entrance-channel complex of the gas-phase Pt(CH₃)₂(CO) + CH₃OH → PtH(CH₃O)(CH₃)₂(CO) oxidative addition, 2S+1 = 1
functional: PBE0-D3(BJ)//ωB97X-D3(BJ)
remark: not checked against measurements
enthalpy at 298 K with respect to the infinitely separated reactants: -67.5 kJ/mol

pre-reaction complex of the gas-phase ligand exchange NiCl₂ + GeH₄ → NiHCl + GeH₃Cl, triplet spin state
functional: PBE0-D3(BJ)//ωB97X-D3(BJ)
remark: not checked against measurements
enthalpy at 298 K with respect to the infinitely separated reactants: -30.4 kJ/mol